Calculated properties

- tetragonal lanthanum palladium zinc germanide LaPdZnGe2 in I-4m2, Zn-site Ga, substituted fraction x = 1/5: r2SCAN meta-GGA a-axis lattice constant 4.274 angstrom, length of lattice vector c 10.62 angstrom, average bond length at the dopant site (4 nearest neighbors) 2.577 angstrom, relative change in volume per atom 0.273 %
- Heusler Co2MnGa in Fm-3m, Co-site Pt, substituted fraction x = 1/16: DFT (PBEsol) a-axis lattice constant 5.671 angstrom, average bond length at the dopant site (8 nearest neighbors) 2.534 angstrom, relative change in volume per atom 1.994 %
- hexagonal V-Mo-Ir compound VMoIr6 in P-6m2, Ir-site Cu (site 2 of 2), 16.7% Cu doping: r2SCAN meta-GGA a-axis lattice constant 5.427 angstrom, length of lattice vector c 4.335 angstrom, average bond length at the dopant site (12 nearest neighbors) 2.684 angstrom, relative change in volume per atom -1.617 %
- Sn3Si5C6Ge2 in R3m, N substituting for C (site 3 of 6), 5.56% N: r2SCAN+rVV10 a-axis lattice constant 3.277 angstrom, length of lattice vector c 77.25 angstrom, average bond length at the dopant site (4 nearest neighbors) 2.140 angstrom, relative change in volume per atom 0.148 %